{"formula": "C₂H₆ISb", "sg": "Pbca", "xc": "optB88-vdW", "E_f [eV atom⁻¹]": -0.19}
{"formula": "LaRu₃B₂", "sg": "P6/mmm", "xc": "HSE", "remark": "doubtful: it includes the strain energy of another functional's geometry", "E_f [eV atom⁻¹]": -0.52}
{"formula": "TlInZn₂Bi₂", "sg": "Cm", "xc": "GGA-PBEsol", "E_f [eV atom⁻¹]": 0.12}
{"formula": "YNi2Ga", "sg": "P63/mmc", "xc": "r²SCAN", "E_f [eV atom⁻¹]": -0.58}
{"formula": "K₂GeBr₄", "sg": "I4/mmm", "xc": "PET-MAD-S 1.6 (machine-learned potential)", "E_f [eV atom⁻¹]": -1.48}
{"formula": "CsCaSbCl₆", "sg": "P312", "xc": "MACE-MPA-0 (machine-learned potential)", "E_f [eV atom⁻¹]": -1.81}
{"formula": "Mg2Cd2Zn3S7", "sg": "Cm", "xc": "MACE-MPA-0 (machine-learned potential)", "E_f [eV atom⁻¹]": -0.93}
{"formula": "NiAuIn", "sg": "Imma", "xc": "PET-OMat-S (machine-learned potential)", "E_f [eV atom⁻¹]": -0.15}